DFT results

- ZnSeS2 (Ama2): HSE06 theoretical least direct gap 1.88 eV